ZrFe4Rh (F-43m) by r2SCAN meta-GGA -> distance between nearest iron atoms 2.43 angstrom, dNN(Fe–Rh) 2.86 angstrom, dNN(Zr–Fe) 2.86 angstrom
La2YNi (Cmcm) by r2SCAN meta-GGA -> Fermi-level density of states 0.88 per eV per atom